First-principles data

r²SCAN+rVV10 gives a surface Mo atom (bonded to 10 Mo, and to Hf of the adsorbate; 0.1 Å below the adsorbate-free surface's top heavy atom) beside intact adsorbed Hf(OEt)4 on bare Mo(110) slab (at a coverage of 0.65/nm²) a min. Mo-Mo bond distance of 2.60 angstrom, a max. Mo-Mo bond distance of 3.27 angstrom and a Mo–Hf(ads) bond length of 2.79 angstrom.